Calculated properties

With r2SCAN+rVV10, we obtain for the etch step (*Si)2(*SiBr)SiBr + Cl(g) → (*Si)2SiBrCl + *SiBr• (Cl• breaking the Si-Si dimer bond) on Si(100)-(2×1) surface with every surface dimer terminated by one Br per atom (1.18 nm² cell) a d_Si-Cl (new bond, product) of 2.08 Å.

Calculations on a slab of AlN(0001) passivated with OH on ¾ of its uppermost Al atoms and H₂O on the remaining ¼, at an added HCl coverage of 4.0 per nm² (1.00 nm² cell) with r2SCAN+rVV10 (remark: a rebuilt layer, which a real surface needn't reach; the polar slab has an unscreened field; the starting surface has a lower form) yield an average Bader charge on added H atoms coordinated to 1 N of 0.41 e and a d_H-N (avg.), added H bound to 1 N of 1.029 Å.